LiSi2Y4Zn [I4/mcm, no. 140] by r²SCAN -> volume per atom 23.7 Å³ per atom
CdZnSn2O6 [R3] by r²SCAN -> calculated minimum vertical gap between the valence and conduction bands 2.05 eV
O7Y2Zr2 pyrochlore by r²SCAN -> self-trapping energy for holes 0.57 eV, hole polaron level above the VBM 1.87 eV
Hf5Pd16ScSi7 [I4mm, no. 107] by LDA -> ρ 11.02 g/cm^3, E_compound − E_competing phases 47 meV atom⁻¹, electronic density of states at the Fermi level N(E_F) 0.41 per eV per atom
Hf3MgN [P-3m1, no. 164] by r²SCAN -> ρ 10.45 g/cm^3, E_compound − E_competing phases 74 meV atom⁻¹, cohesive energy of the solid 5.88 eV/atom, electronic density of states at the Fermi level N(E_F) 0.67 per eV per atom
C6NaNb9S6(0001) surface [P-31m, no. 162] by r²SCAN -> work function 2.96 eV
Fe4GaMn(001) surface [P-1, no. 2] by r²SCAN -> surface formation energy 1.97 J/m^2
MgNiIn4Al4F30 [P-1] by r2SCAN+rVV10 -> rigidity modulus 39 GPa, tensile modulus 90 GPa
MoO7Po2 [Pmn2_1, no. 31] by r2SCAN+rVV10 -> volume per atom 15.6 Å³ per atom
Ba13Hg2Te13 [I4/mmm] by r2SCAN+rVV10 -> ρ 5.44 g/cm^3, E_compound − E_competing phases 25 meV atom⁻¹, cohesive energy of the solid 4.17 eV/atom
chalcopyrite As2SiZn [I-42d, no. 122] by r²SCAN -> ρ 4.71 g/cm^3, E_compound − E_competing phases -111 meV atom⁻¹; vs expt.: density 4.7 g/cm³ (chalcopyrite)
ilmenite-type NaNbO3 [R-3] by r²SCAN -> compression modulus 87 GPa; vs expt.: NaNbO3 (Pbcm): bulk modulus 157.5 GPa (298 K)
HfN3Sc2 [P-3m1, no. 164], neutral nitrogen-site vacancy (V_{N}) by r²SCAN -> total magnetic moment change ΔM upon vacancy formation 0.00 μB
rutile GeO2 by DD-r2SCANH with spin-orbit coupling -> calculated E_gap 4.97 eV; vs expt.: band gap 4.6 eV (rutile)
Al2Bi2CdSr2Zr11 [I4/mmm, no. 139] by PBEsol -> ρ 6.92 g/cm^3, E_compound − E_competing phases 24 meV atom⁻¹, electronic density of states at the Fermi level N(E_F) 0.76 per eV per atom
Co3NPt [Pm-3m, no. 221] by r²SCAN -> formation energy from the elements -0.04 eV/atom